First-principles data

## PdPtGe (Amm2, No. 38)
PBEsol results
density of states within about 0.2 eV of the Fermi energy: 0.241 states/eV per atom

## VMoS<sub>3</sub>Se (P3m1, No. 156), constrained to the NbMoS<sub>3</sub>Se lattice
rev-vdW-DF2 results
density of states within about 0.2 eV of the Fermi energy: 0.267 states/eV per atom
degree of spin polarisation around E<sub>F</sub>: -40.34 %
maximum spin magnetic moment on a single atom: 0.763 Bohr magnetons

## ordered W<sub>0.5</sub>Mo<sub>0.5</sub>Sb (P-6m2, No. 187)
revPBE results
density of states within about 0.2 eV of the Fermi energy: 0.520 states/eV per atom
mean Fermi velocity ⟨v<sub>F</sub>⟩: 4.934 10⁵ m/s

## Ga<sub>2</sub>NP (P-6m2, No. 187)
LDA results
remark: doubtful
density of states within about 0.2 eV of the Fermi energy: 0.075 states/eV per atom